Relaxed structures from a DFT study of these cases:
- an O vacancy with added 2 H near the interface of amorphous HfO2 on amorphous SiO2
- an O vacancy near the interface of amorphous HfO2 on amorphous SiO2

They can include metastable forms and reference structures, such as a clean host or a free molecule. Learned potentials proposed many of the starting structures, and made any amorphous part.

A periodic cell (H2Hf40O149Si35, charge +2), relaxed in r2SCAN:
226
Lattice="11 0 0 0 11 0 0 0 24.3671" pbc="T T T"
O 7.052 3.638 0.147
Hf 8.034 7.358 0.109
Si 8.046 2.334 0.194
Hf 3.253 10.726 0.284
O 0.828 8.587 0.506
O 1.165 3.261 0.573
O 7.106 1.182 0.948
Hf 4.344 7.579 0.926
O 9.358 2.784 1.086
Hf 10.623 4.66 1.097
Hf 10.807 10.198 1.22
O 8.738 5.746 1.323
O 6.257 8.052 1.282
O 1.516 0.258 1.368
O 9.048 8.668 1.441
Hf 7.319 10.05 1.52
O 3.954 0.842 1.91
O 3.381 9.247 1.909
O 9.192 0.147 2.04
Hf 2.271 2.171 2.091
O 0.573 5.98 2.303
O 4.303 3.28 2.413
O 3.422 6.697 2.5
Hf 5.727 1.883 2.653
O 5.828 10.746 2.916
O 7.454 2.918 2.967
Hf 7.864 4.91 2.98
O 0.234 9.1 3.004
O 0.355 1.842 3.14
Hf 9.326 1.897 3.12
O 1.978 3.905 3.18
O 9.827 4.152 3.22
Hf 1.659 7.633 3.247
O 5.937 5.423 3.443
O 7.646 9.231 3.386
Hf 3.846 4.936 3.527
Hf 9.389 8.288 3.507
Hf 3.698 10.465 3.517
O 2.594 1.075 4.003
O 8.277 6.622 4.08
Hf 0.407 4.996 4.281
O 8.243 0.59 4.407
O 10.905 7.077 4.522
O 2.79 8.769 4.505
O 5.479 1.657 4.639
O 2.186 6.04 4.676
Hf 6.657 10.208 4.852
Hf 1.095 1.869 5.123
O 9.977 2.274 5.246
O 3.96 3.921 5.323
O 7.557 4.399 5.33
Hf 6.574 6.266 5.344
O 4.658 10.25 5.264
O 6.147 8.253 5.361
O 9.339 8.99 5.474
O 4.546 6.319 5.571
O 1.332 3.807 5.696
O 0.336 0.122 5.936
O 10.179 5.217 6.032
Hf 9.23 0.337 6.138
Hf 4.179 8.353 6.072
Hf 4.532 2.251 6.289
Hf 9.896 7.217 6.379
Hf 8.948 3.636 6.482
Hf 2.804 5.195 6.536
O 2.539 1.626 6.676
O 7.286 10.676 6.733
H 2.968 10.827 6.682
O 7.942 6.668 6.942
O 8.417 1.825 7.211
O 0.581 7.978 7.208
O 2.833 9.996 7.184
O 3.194 7.054 7.471
Hf 0.737 9.967 7.548
O 6.011 2.915 7.581
O 4.859 0.691 7.661
O 5.061 8.826 7.897
O 9.791 10.399 7.922
O 0.062 2.976 7.994
O 3.457 3.689 7.965
O 1.287 5.439 7.984
Hf 6.829 0.994 8.254
O 5.654 5.766 8.303
O 8.798 4.262 8.422
Hf 1.817 2.3 8.515
O 1.053 0.459 8.916
Hf 7.716 6.046 8.883
Hf 1.732 7.261 8.928
O 9.744 6.574 9.014
Hf 4.159 10.369 9.01
Hf 5.157 3.948 9.19
Hf 10.779 4.628 9.159
Hf 4.826 7.408 9.301
O 3.069 8.711 9.489
H 3.398 1.411 9.591
O 0.398 8.905 9.575
O 6.162 10.462 9.582
O 8.439 1.161 9.71
O 6.884 7.629 9.771
Hf 10.062 10.877 9.905
O 3.361 6.165 10.014
O 5.921 2.184 10.095
O 6.91 4.601 10.176
O 1.378 3.517 10.269
O 0.821 6.13 10.479
Hf 7.995 2.946 10.636
O 9.041 9.312 10.712
Hf 10.309 7.632 10.823
O 3.997 3.785 10.946
O 9.832 3.756 10.862
Hf 7.037 9.346 11.027
O 5.011 8.458 11.188
O 3.93 10.761 11.231
O 10.767 0.951 11.321
Hf 4.25 1.825 11.504
Hf 2.505 5.115 11.519
O 8.819 6.635 11.761
Hf 0.259 2.714 11.935
Si 4.132 9.426 12.174
O 7.259 10.929 12.165
O 2.386 2.027 12.351
O 7.865 2.463 12.49
O 0.318 7.783 12.473
O 7.155 8.191 12.936
O 2.834 8.823 12.902
O 5.44 1.673 12.998
O 1.002 4.447 12.991
O 3.448 5.944 13.043
Si 7.005 1.219 13.101
Si 8.299 7.021 13.23
O 5.169 9.766 13.397
O 0.346 2.044 13.82
Si 1.864 1.542 13.868
O 1.981 10.968 13.947
Si 10.997 7.629 14.044
O 7.65 5.818 14.072
O 9.384 7.783 14.16
Si 6.118 8.694 14.161
O 9.649 4.21 14.259
Si 2.218 9.438 14.301
Si 4.286 6.059 14.424
Si 0.231 4.638 14.476
O 5.314 7.342 14.458
O 7.442 0.926 14.613
O 5.035 4.627 14.623
O 0.409 6.225 14.693
O 0.835 8.782 14.782
O 2.842 2.246 14.909
Si 8.37 4.785 15.114
O 7.063 9.402 15.262
O 3.282 9.306 15.496
O 7.211 3.817 15.726
O 3.437 6.293 15.796
Si 7.736 10.841 15.759
O 0.716 3.96 15.853
Si 5.597 3.915 15.983
O 9.31 10.919 16.166
O 4.973 2.445 16.301
Si 3.412 2.02 16.412
O 9.071 5.539 16.351
O 0.346 1.485 16.832
O 3.066 0.524 16.882
Si 3.384 9.953 16.978
O 7.025 0.245 17.138
Si 0.919 2.996 17.14
O 5.066 4.825 17.233
Si 4.162 6.186 17.255
Si 10.049 0.682 17.412
O 2.523 2.961 17.387
O 5.243 7.357 17.544
O 4.887 9.899 17.451
Si 8.914 5.753 17.941
O 2.485 9.089 17.992
O 9.181 1.829 18.196
O 7.587 6.561 18.214
Si 6.197 10.37 18.191
O 3.039 6.444 18.395
O 0.18 3.496 18.496
O 10.186 6.587 18.461
O 10.389 10.586 18.561
O 8.721 4.354 18.71
Si 6.404 7.497 18.663
O 6.951 9.018 18.66
Si 9.69 3.121 19.044
Si 2.608 7.877 19.069
O 5.922 0.273 19.486
O 1.179 7.691 19.729
Si 10.647 7.266 19.843
O 5.904 7.041 20.138
Si 9.877 10.22 20.059
O 3.655 8.332 20.239
O 9.81 8.612 20.199
O 8.416 10.83 20.378
Si 6.986 0.52 20.666
O 9.633 2.884 20.661
O 7.154 2.108 20.831
O 10.448 6.182 21.045
Si 4.725 7.508 21.144
O 10.928 10.871 21.121
Si 8.335 2.854 21.635
O 3.933 6.244 21.774
O 6.341 10.935 22.018
O 7.799 4.316 22.073
O 5.42 8.454 22.293
O 1.047 7.493 22.532
Si 0.424 0.286 22.587
O 0.982 1.824 22.61
Si 10.672 6.572 22.6
O 2.588 4.073 22.813
O 5.191 4.172 22.755
Si 3.869 5.1 22.932
O 8.561 2.035 23.045
Si 6.106 9.731 23.027
O 1.733 10.249 22.969
O 9.434 7.433 23.139
Si 6.677 4.59 23.219
Si 1.936 2.773 23.534
Si 1.633 8.616 23.49
O 10.833 5.335 23.645
O 6.731 6.127 23.646
O 7.483 9.351 23.827
O 10.405 10.931 23.766
O 3.209 8.571 23.858
O 3.038 1.776 24.201
O 3.916 5.879 24.349
O 5.198 10.281 24.272

A periodic cell (H2Hf40O149Si35, charge +2), relaxed in r2SCAN:
226
Lattice="11 0 0 0 11 0 0 0 24.3671" pbc="T T T"
O 7.045 3.699 0.093
Hf 8.06 7.378 0.13
Si 8.005 2.383 0.184
Hf 3.34 10.771 0.223
O 1.211 3.286 0.566
O 0.874 8.722 0.648
O 7.041 1.269 0.949
Hf 4.371 7.623 0.872
O 9.319 2.808 1.091
Hf 10.619 4.616 1.136
O 6.279 8.041 1.234
O 1.666 0.285 1.303
O 9.07 8.723 1.414
Hf 10.845 10.416 1.393
O 8.732 5.841 1.477
Hf 7.27 10.088 1.469
O 4.032 0.911 1.87
O 3.499 9.323 1.87
O 9.026 0.143 2.015
Hf 2.276 2.131 2.041
O 0.651 5.906 2.285
O 3.444 6.735 2.439
O 4.188 3.409 2.501
Hf 5.679 1.979 2.672
O 0.171 1.431 2.952
O 7.388 3.04 2.985
O 5.871 10.809 2.977
Hf 9.24 1.891 3.101
O 0.208 9.177 3.05
O 9.814 4.142 3.242
Hf 7.908 5.002 3.151
Hf 1.631 7.665 3.164
O 7.551 9.124 3.299
O 1.546 3.502 3.383
Hf 9.355 8.31 3.414
Hf 3.779 10.488 3.498
Hf 4.009 5.131 3.609
O 5.981 5.541 3.601
O 2.576 1.03 3.91
Hf 0.388 5.016 4.305
O 8.357 6.665 4.335
O 8.188 0.602 4.404
O 10.923 7.132 4.418
O 2.836 8.762 4.404
O 5.358 1.74 4.624
O 2.198 6.02 4.581
Hf 1.124 1.996 4.947
Hf 6.756 10.075 4.86
O 9.978 2.318 5.198
O 3.867 3.939 5.284
O 4.741 10.213 5.287
O 9.224 9.12 5.369
O 7.564 4.405 5.45
O 6.155 8.176 5.457
O 4.483 6.282 5.571
O 0.318 0.181 5.709
Hf 6.545 6.226 5.661
O 1.257 3.894 5.799
O 10.155 5.284 6.011
Hf 9.226 0.4 6.11
Hf 4.104 8.321 6.077
Hf 9.809 7.287 6.205
Hf 4.449 2.333 6.266
Hf 9.016 3.635 6.522
Hf 2.731 5.178 6.548
O 2.474 1.713 6.554
H 4.775 10.884 6.625
O 7.312 10.652 6.771
O 8.035 6.779 7.058
O 2.801 9.613 7.128
O 8.342 1.858 7.188
O 0.41 8.1 7.151
Hf 0.907 10.111 7.242
O 4.774 0.5 7.432
O 3.143 6.996 7.486
O 5.862 2.811 7.655
O 3.417 3.701 7.941
O 4.997 8.811 7.9
O 10.009 10.632 7.895
O 1.205 5.489 7.975
O 0.093 2.894 8.052
O 5.811 5.759 8.079
Hf 6.762 0.961 8.283
Hf 1.898 2.27 8.473
O 8.836 4.237 8.458
O 1.767 0.263 8.735
Hf 1.565 7.37 8.776
Hf 3.774 10.288 8.931
Hf 7.78 6.05 8.955
Hf 10.826 4.584 9.212
O 9.797 6.474 9.224
Hf 5.105 4.027 9.281
Hf 4.846 7.359 9.262
H 3.654 1.431 9.483
O 3.052 8.486 9.614
O 0.317 8.943 9.63
O 5.96 10.502 9.623
O 8.365 1.073 9.68
O 6.873 7.612 9.773
O 3.797 5.763 9.945
Hf 9.96 10.683 9.865
O 5.97 2.216 10.104
O 1.448 3.528 10.241
O 6.893 4.624 10.181
O 1.031 6.223 10.476
Hf 7.993 2.918 10.573
O 8.93 9.17 10.708
O 10.999 0.924 10.874
O 9.875 3.665 10.859
Hf 10.349 7.605 10.924
O 4.002 3.604 11.029
Hf 6.906 9.351 11.026
O 4.994 8.329 11.193
O 3.747 10.615 11.193
Hf 4.303 1.658 11.452
Hf 2.582 5.051 11.464
Hf 0.328 2.588 11.843
O 8.921 6.565 11.903
Si 4.071 9.306 12.128
O 7.404 10.895 12.141
O 2.416 1.872 12.3
O 7.903 2.438 12.429
O 0.333 7.876 12.564
O 5.498 1.552 12.948
O 0.999 4.323 12.935
O 7.201 8.169 12.944
O 3.441 5.886 13.015
O 2.883 8.664 12.993
Si 7.082 1.178 13.057
O 5.209 9.738 13.245
Si 8.344 7.027 13.325
O 0.319 1.824 13.674
Si 1.865 1.4 13.801
O 2.017 10.835 13.956
Si 0.027 7.61 14.123
Si 6.105 8.676 14.103
O 9.614 4.168 14.233
O 7.663 5.859 14.194
O 9.418 7.799 14.273
Si 0.208 4.564 14.398
Si 4.284 6.037 14.387
O 5.281 7.337 14.378
Si 2.294 9.326 14.375
O 7.527 0.914 14.575
O 5.055 4.622 14.599
O 0.413 6.143 14.628
O 2.78 2.171 14.856
O 0.939 8.661 14.93
Si 8.383 4.749 15.151
O 6.98 9.407 15.241
O 3.403 9.28 15.544
O 7.204 3.789 15.741
O 0.682 3.845 15.756
O 3.443 6.283 15.763
Si 7.654 10.836 15.755
Si 5.587 3.906 15.967
O 4.921 2.45 16.248
O 9.185 10.835 16.299
Si 3.372 1.998 16.356
O 9.136 5.429 16.405
O 3.07 0.501 16.849
O 0.269 1.422 16.82
O 6.784 0.293 17.023
Si 3.349 9.935 17.032
Si 0.862 2.935 17.081
O 5.059 4.819 17.217
Si 4.195 6.205 17.213
O 2.465 2.916 17.335
O 5.314 7.357 17.426
Si 9.995 0.636 17.47
O 4.744 9.848 17.758
Si 8.933 5.716 17.978
O 2.347 9.075 17.957
O 9.126 1.793 18.241
O 7.627 6.576 18.189
Si 6.156 10.397 18.194
O 0.128 3.475 18.426
O 3.101 6.494 18.37
O 10.204 6.537 18.522
O 7.022 9.065 18.518
Si 6.447 7.548 18.57
O 10.403 10.589 18.639
O 8.688 4.337 18.776
Si 9.67 3.099 19.052
Si 2.594 7.895 19.053
O 5.985 0.296 19.501
O 1.213 7.622 19.779
Si 10.674 7.23 19.894
O 5.912 7.157 20.054
Si 9.893 10.197 20.13
O 3.643 8.404 20.2
O 9.853 8.588 20.245
O 8.423 10.779 20.449
Si 7.024 0.537 20.691
O 9.686 2.869 20.673
O 7.208 2.124 20.823
O 10.496 6.165 21.114
Si 4.731 7.578 21.077
O 10.905 10.867 21.215
Si 8.378 2.872 21.637
O 3.955 6.296 21.694
O 7.845 4.344 22.034
O 6.333 10.993 22.041
O 5.42 8.501 22.253
O 1.004 1.869 22.613
Si 0.43 0.334 22.655
O 5.22 4.236 22.671
Si 10.68 6.584 22.663
O 1.048 7.512 22.672
O 2.607 4.13 22.777
Si 3.895 5.159 22.86
Si 6.153 9.74 23.003
O 1.733 10.291 23.004
O 8.566 2.059 23.054
Si 6.704 4.64 23.157
O 9.449 7.469 23.154
Si 1.982 2.822 23.505
O 6.784 6.172 23.589
Si 1.611 8.683 23.589
O 10.779 5.334 23.705
O 7.529 9.358 23.785
O 10.457 0.039 23.889
O 3.216 8.637 23.852
O 3.106 1.829 24.144
O 3.951 5.938 24.273
O 5.298 10.267 24.307

A periodic cell (H2Hf40O149Si35, charge +2), relaxed in r2SCAN:
226
Lattice="11 0 0 0 11 0 0 0 24.3671" pbc="T T T"
O 7.055 3.682 0.091
Hf 8.049 7.368 0.14
Si 8.023 2.37 0.177
Hf 3.324 10.756 0.215
O 1.207 3.28 0.565
O 0.857 8.682 0.607
O 7.062 1.249 0.931
Hf 4.365 7.602 0.876
O 9.335 2.796 1.084
Hf 10.613 4.617 1.13
O 1.633 0.265 1.309
O 6.273 8.041 1.251
Hf 10.833 10.354 1.346
O 8.732 5.802 1.436
O 9.054 8.701 1.44
Hf 7.279 10.086 1.488
O 3.475 9.294 1.844
O 4.003 0.902 1.856
O 9.059 0.137 2.021
Hf 2.254 2.123 2.051
O 0.639 5.9 2.293
O 3.438 6.709 2.441
O 4.192 3.383 2.493
Hf 5.682 1.96 2.648
O 5.858 10.818 2.924
O 0.201 1.508 2.981
O 7.397 3.022 2.955
O 0.213 9.158 3.031
Hf 9.26 1.895 3.103
Hf 7.899 4.98 3.116
O 9.817 4.143 3.24
Hf 1.627 7.642 3.159
O 7.568 9.189 3.349
O 1.6 3.54 3.401
Hf 9.352 8.337 3.459
Hf 3.738 10.475 3.469
Hf 3.993 5.09 3.612
O 5.972 5.531 3.552
O 2.583 1.046 3.921
Hf 0.385 5.017 4.319
O 8.341 6.674 4.287
O 8.2 0.624 4.415
O 10.921 7.125 4.446
O 2.804 8.748 4.385
O 5.43 1.713 4.613
O 2.202 6.013 4.596
Hf 6.688 10.164 4.87
Hf 1.132 2.02 4.96
O 9.973 2.349 5.223
O 4.698 10.208 5.2
O 3.899 3.922 5.313
O 7.557 4.422 5.394
O 6.178 8.222 5.439
O 9.293 9.109 5.418
O 4.508 6.299 5.541
Hf 6.564 6.27 5.574
O 0.305 0.205 5.697
O 1.267 3.909 5.821
O 10.148 5.276 6.03
Hf 4.127 8.354 6.025
Hf 9.215 0.418 6.128
Hf 9.837 7.287 6.244
Hf 4.49 2.249 6.263
Hf 8.965 3.652 6.508
Hf 2.763 5.174 6.544
O 2.473 1.718 6.556
O 7.313 10.666 6.782
O 8.027 6.758 7.04
O 2.812 9.632 7.046
O 8.33 1.871 7.21
O 0.438 8.106 7.181
Hf 0.912 10.122 7.207
O 3.17 7.009 7.476
O 4.793 0.646 7.569
O 5.92 2.906 7.609
O 5.028 8.826 7.856
O 10.03 10.641 7.903
O 3.429 3.689 7.973
O 1.235 5.496 7.995
O 0.119 2.887 8.095
O 5.791 5.78 8.121
Hf 6.707 0.992 8.27
Hf 1.931 2.264 8.473
O 8.841 4.245 8.467
O 1.79 0.244 8.697
Hf 3.82 10.328 8.735
Hf 1.599 7.382 8.787
Hf 7.779 6.069 8.951
Hf 5.122 4.07 9.236
Hf 10.842 4.593 9.195
O 9.799 6.494 9.203
Hf 4.828 7.389 9.237
H 3.548 1.414 9.629
O 3.074 8.53 9.579
O 8.347 1.057 9.704
O 0.329 8.956 9.665
O 6.853 7.639 9.77
O 5.824 10.523 9.757
O 3.767 5.796 9.94
Hf 9.953 10.695 9.864
O 5.96 2.245 10.067
O 6.914 4.637 10.184
O 1.475 3.552 10.268
Hf 8.019 2.933 10.539
O 1.029 6.253 10.504
O 8.912 9.17 10.676
O 0.059 0.902 10.871
O 9.894 3.663 10.854
Hf 10.353 7.621 10.915
Hf 6.896 9.343 11.04
O 4.058 3.658 11.081
O 4.965 8.306 11.242
Hf 4.365 1.753 11.435
O 3.521 10.538 11.402
Hf 2.583 5.078 11.466
H 2.569 10.69 11.551
Hf 0.344 2.594 11.823
O 8.922 6.563 11.889
O 7.441 10.846 12.191
O 2.449 1.834 12.294
Si 4.065 9.166 12.259
O 7.934 2.414 12.392
O 0.281 7.968 12.585
O 5.542 1.528 12.932
O 1.015 4.314 12.931
O 7.185 8.147 12.945
O 3.458 5.888 13.03
Si 7.127 1.164 13.055
O 2.864 8.554 13.109
Si 8.33 6.998 13.31
O 5.196 9.716 13.302
O 0.335 1.829 13.663
Si 1.867 1.369 13.79
O 1.955 10.777 13.85
Si 10.983 7.625 14.131
Si 6.135 8.662 14.138
O 9.62 4.158 14.225
O 7.648 5.818 14.163
O 9.375 7.767 14.291
Si 0.212 4.567 14.381
Si 4.289 6.029 14.408
O 5.293 7.334 14.421
Si 2.229 9.312 14.431
O 7.553 0.934 14.585
O 5.052 4.61 14.616
O 0.41 6.151 14.581
O 2.798 2.062 14.876
O 0.874 8.662 14.99
Si 8.383 4.735 15.14
O 7.02 9.413 15.247
O 3.34 9.345 15.584
O 7.21 3.777 15.747
O 0.698 3.861 15.74
O 3.446 6.28 15.782
Si 7.691 10.847 15.758
Si 5.594 3.895 15.981
O 4.93 2.437 16.259
O 9.228 10.844 16.28
Si 3.382 1.987 16.389
O 9.136 5.435 16.383
O 0.298 1.439 16.808
O 6.832 0.288 17.039
O 3.069 0.526 16.975
Si 0.875 2.958 17.07
Si 3.346 9.954 17.09
O 5.067 4.808 17.23
Si 4.201 6.193 17.232
O 2.48 2.96 17.314
O 5.316 7.346 17.444
Si 10.028 0.644 17.459
O 4.784 9.836 17.716
Si 8.94 5.714 17.961
O 2.365 9.075 18.011
O 9.153 1.794 18.229
O 7.634 6.571 18.178
Si 6.182 10.387 18.195
O 0.138 3.491 18.415
O 3.106 6.478 18.387
O 10.214 6.53 18.505
O 7.034 9.051 18.531
Si 6.456 7.536 18.582
O 10.433 10.587 18.618
O 8.692 4.332 18.75
Si 9.681 3.104 19.043
Si 2.604 7.873 19.085
O 5.988 0.285 19.498
O 1.217 7.591 19.791
Si 10.671 7.219 19.886
O 5.927 7.137 20.063
Si 9.91 10.195 20.106
O 3.657 8.383 20.222
O 9.86 8.586 20.217
O 8.44 10.784 20.413
Si 7.038 0.53 20.683
O 9.69 2.881 20.662
O 7.219 2.117 20.812
O 10.462 6.159 21.104
Si 4.75 7.556 21.095
O 10.922 10.861 21.188
Si 8.383 2.874 21.63
O 3.97 6.272 21.7
O 7.838 4.341 22.03
O 6.364 10.974 22.032
O 5.441 8.486 22.259
Si 0.428 0.319 22.638
O 0.986 1.859 22.61
O 1.036 7.501 22.633
O 5.22 4.211 22.681
Si 10.667 6.575 22.654
O 2.604 4.11 22.772
Si 3.894 5.135 22.866
O 8.582 2.059 23.043
Si 6.158 9.736 23.008
O 1.731 10.276 22.992
Si 6.703 4.627 23.162
O 9.439 7.458 23.16
Si 1.97 2.808 23.504
O 6.771 6.159 23.598
Si 1.615 8.658 23.559
O 10.787 5.326 23.692
O 3.214 8.607 23.832
O 7.526 9.353 23.803
O 10.439 0.003 23.853
O 3.087 1.805 24.129
O 3.943 5.915 24.278
O 5.277 10.271 24.283

A periodic cell (H2Hf40O149Si35, charge +2), relaxed in r2SCAN:
226
Lattice="11 0 0 0 11 0 0 0 24.3671" pbc="T T T"
O 7.037 3.71 0.096
Hf 8.05 7.381 0.118
Si 7.992 2.391 0.19
Hf 3.313 10.766 0.248
O 1.195 3.29 0.574
O 0.83 8.706 0.577
Hf 4.353 7.617 0.896
O 7.029 1.275 0.96
O 9.306 2.825 1.093
Hf 10.615 4.636 1.141
O 6.262 8.035 1.228
O 1.621 0.273 1.303
Hf 10.813 10.361 1.327
O 9.067 8.736 1.389
O 8.727 5.864 1.488
Hf 7.265 10.095 1.464
O 4.002 0.897 1.895
O 3.442 9.303 1.912
O 9.038 0.151 1.987
Hf 2.242 2.12 2.053
O 0.653 5.916 2.296
O 4.194 3.397 2.509
O 3.443 6.727 2.474
Hf 5.666 1.972 2.699
O 0.19 1.505 2.964
O 7.382 3.031 3
O 0.207 9.153 3.014
O 5.845 10.791 2.982
Hf 9.242 1.896 3.088
O 9.817 4.154 3.24
Hf 7.902 4.995 3.161
Hf 1.641 7.666 3.202
O 7.55 9.114 3.272
O 1.589 3.532 3.4
Hf 9.351 8.282 3.39
Hf 3.76 10.486 3.527
Hf 3.992 5.103 3.629
O 5.97 5.514 3.622
O 2.559 1.022 3.931
Hf 0.389 5.022 4.315
O 8.342 6.659 4.332
O 8.176 0.591 4.365
O 10.918 7.134 4.422
O 2.799 8.775 4.484
O 5.325 1.726 4.645
O 2.194 6.021 4.61
Hf 6.741 10.06 4.837
Hf 1.107 2 4.947
O 9.975 2.32 5.183
O 3.861 3.924 5.31
O 9.209 9.107 5.318
O 4.724 10.209 5.319
O 6.13 8.168 5.441
O 7.596 4.41 5.464
O 4.481 6.279 5.593
O 0.295 0.177 5.673
Hf 6.547 6.213 5.665
O 1.258 3.884 5.816
O 10.166 5.307 6.022
Hf 9.212 0.376 6.071
Hf 4.105 8.318 6.113
Hf 9.808 7.309 6.211
Hf 4.417 2.311 6.305
Hf 9.06 3.635 6.539
O 2.434 1.652 6.606
Hf 2.729 5.174 6.572
H 4.798 10.882 6.648
O 7.281 10.665 6.724
O 8.03 6.786 7.063
O 0.44 8.08 7.132
O 8.369 1.847 7.165
Hf 0.866 10.113 7.215
O 2.801 9.687 7.327
O 4.805 0.485 7.465
O 3.139 7.012 7.476
O 5.873 2.805 7.644
O 9.877 10.42 7.782
O 3.411 3.674 7.943
O 5.055 8.74 7.928
O 0.012 2.996 8.002
O 1.223 5.495 8.01
O 5.814 5.743 8.099
Hf 6.813 0.969 8.252
Hf 1.774 2.284 8.457
O 8.823 4.245 8.469
O 1.105 0.414 8.768
Hf 1.608 7.391 8.783
Hf 7.788 6.02 8.948
Hf 3.987 10.191 9
Hf 10.806 4.628 9.242
O 9.792 6.495 9.243
Hf 5.098 3.995 9.276
Hf 4.896 7.303 9.338
H 3.457 1.284 9.463
O 8.405 1.091 9.643
O 0.399 8.935 9.619
O 6.051 10.445 9.574
O 3.135 8.438 9.671
O 6.916 7.573 9.819
Hf 10.132 10.737 9.766
O 3.809 5.737 9.953
O 5.919 2.159 10.094
O 1.39 3.506 10.245
O 6.882 4.58 10.18
O 1.046 6.232 10.49
Hf 7.997 2.888 10.59
O 9.039 9.258 10.668
O 9.839 3.701 10.888
Hf 10.38 7.643 10.926
O 3.96 3.582 11.005
Hf 7.033 9.35 11.001
O 10.798 0.924 11.119
O 5.08 8.361 11.236
O 3.825 10.604 11.204
Hf 4.275 1.658 11.465
Hf 2.568 5.045 11.481
Hf 0.283 2.615 11.904
O 8.933 6.629 11.9
O 7.285 10.918 12.134
Si 4.135 9.311 12.176
O 2.381 1.866 12.302
O 7.855 2.441 12.451
O 0.351 7.878 12.577
O 5.438 1.599 12.987
O 1.029 4.358 12.961
O 3.474 5.894 12.997
O 7.234 8.221 12.965
O 2.898 8.686 12.987
Si 7.016 1.194 13.08
Si 8.365 7.06 13.334
O 5.189 9.758 13.355
Si 1.868 1.423 13.827
O 0.336 1.896 13.758
O 2.014 10.854 13.973
Si 0.045 7.623 14.138
Si 6.128 8.688 14.137
O 9.644 4.181 14.237
O 7.689 5.87 14.177
O 9.438 7.814 14.293
Si 0.236 4.582 14.429
Si 4.311 6.038 14.376
O 5.324 7.326 14.376
Si 2.307 9.343 14.374
O 7.48 0.901 14.584
O 5.069 4.616 14.589
O 0.432 6.161 14.659
O 2.817 2.187 14.857
O 0.955 8.68 14.935
Si 8.401 4.761 15.141
O 7.01 9.394 15.288
O 3.411 9.282 15.546
O 7.223 3.797 15.727
O 3.462 6.289 15.746
O 0.704 3.876 15.796
Si 7.667 10.84 15.771
Si 5.606 3.909 15.96
O 4.952 2.45 16.255
O 9.213 10.874 16.27
Si 3.4 2.004 16.361
O 9.14 5.443 16.401
O 3.085 0.508 16.847
O 0.3 1.435 16.836
Si 3.363 9.941 17.029
O 6.83 0.291 17.064
Si 0.893 2.947 17.107
O 5.073 4.826 17.205
Si 4.2 6.208 17.202
O 2.498 2.923 17.345
O 5.313 7.361 17.439
Si 10.014 0.652 17.462
O 4.767 9.855 17.739
Si 8.937 5.721 17.976
O 2.361 9.085 17.959
O 9.152 1.805 18.244
O 7.619 6.56 18.196
Si 6.171 10.388 18.212
O 3.095 6.491 18.35
O 0.162 3.476 18.457
O 10.202 6.555 18.512
O 7.024 9.051 18.548
Si 6.445 7.536 18.586
O 10.391 10.58 18.619
O 8.715 4.341 18.776
Si 2.597 7.892 19.042
Si 9.694 3.104 19.064
O 5.979 0.279 19.522
O 1.214 7.621 19.766
Si 10.674 7.236 19.887
O 5.909 7.137 20.068
Si 9.896 10.203 20.118
O 3.645 8.393 20.191
O 9.86 8.595 20.248
O 8.428 10.783 20.458
Si 7.024 0.535 20.704
O 9.689 2.871 20.686
O 7.21 2.123 20.819
O 10.486 6.166 21.103
Si 4.726 7.574 21.082
O 10.927 10.884 21.177
Si 8.375 2.871 21.64
O 3.944 6.302 21.713
O 7.839 4.343 22.032
O 6.334 0.006 22.061
O 5.406 8.515 22.249
Si 0.441 0.339 22.624
O 1.01 1.875 22.607
O 1.056 7.509 22.627
O 5.213 4.238 22.672
Si 10.68 6.59 22.651
O 2.604 4.131 22.796
Si 3.891 5.161 22.873
Si 6.131 9.748 23.011
O 1.743 10.294 22.98
O 8.551 2.061 23.061
O 9.448 7.474 23.148
Si 6.699 4.642 23.152
Si 1.974 2.824 23.518
Si 1.612 8.681 23.548
O 6.781 6.177 23.572
O 10.783 5.351 23.707
O 10.448 0.033 23.839
O 7.509 9.361 23.789
O 3.206 8.636 23.869
O 3.086 1.825 24.169
O 3.951 5.936 24.291
O 5.275 10.269 24.319
